Computed values

an isolated pair of neutral P and Cd atoms, lowest electronic state found, spin-unrestricted / scalar-relativistic r²SCAN / S² expectation value at an internuclear distance of 1.2 Å 0.76 / S² expectation value at an internuclear distance of 1.3 Å 0.76 / S² expectation value at an internuclear distance of 1.4 Å 0.76 / S² expectation value at an internuclear distance of 1.5 Å 0.76 / S² expectation value at an internuclear distance of 1.6 Å 0.76 / S² expectation value at an internuclear distance of 1.8 Å 0.76
pair of neutral C and Rb atoms in vacuum, unrestricted formalism, lowest electronic state obtained / scalar-relativistic r²SCAN / S² expectation value at an internuclear distance of 0.125 Å 0.75 / S² expectation value at an internuclear distance of 0.15 Å 0.75 / S² expectation value at an internuclear distance of 0.2 Å 0.75 / S² expectation value at an internuclear distance of 0.25 Å 0.75 / S² expectation value at an internuclear distance of 0.3 Å 0.75 / S² expectation value at an internuclear distance of 0.35 Å 0.75
pair of neutral Co and Lu atoms in vacuum, unrestricted formalism, lowest electronic state obtained / scalar-relativistic r²SCAN / S² expectation value at an internuclear distance of 1.3 Å 0.22 / S² expectation value at an internuclear distance of 1.4 Å 0.19 / S² expectation value at an internuclear distance of 1.5 Å 0.12 / S² expectation value at an internuclear distance of 1.6 Å 0.00 / S² expectation value at an internuclear distance of 1.8 Å 0.00 / S² expectation value at an internuclear distance of 2 Å 2.15
pair of neutral Cl and Ga atoms in vacuum, unrestricted formalism, lowest electronic state obtained / scalar-relativistic r²SCAN / S² expectation value at an internuclear distance of 0.5 Å 2.01 / S² expectation value at an internuclear distance of 0.6 Å 2.00 / S² expectation value at an internuclear distance of 0.7 Å 0.00 / S² expectation value at an internuclear distance of 0.8 Å 0.00 / S² expectation value at an internuclear distance of 0.9 Å 0.00 / S² expectation value at an internuclear distance of 1 Å 0.00